4H-silicon carbide (P6₃mc), Au_Si, at a hexagonal (h) Si lattice site, total spin moment 2 μB in the -1 charge state and 1 μB in the -2 charge state / DD-r2SCAN + one-dimensional multiphonon theory with HSE06 coupling (remark: from an extrapolated curve; other routes probably dominate; such values missed their lab check badly, and real capture can be far faster) / electron-capture cross section of the -1 charge state at 300 K, direct multiphonon process: 4.9e-22 cm²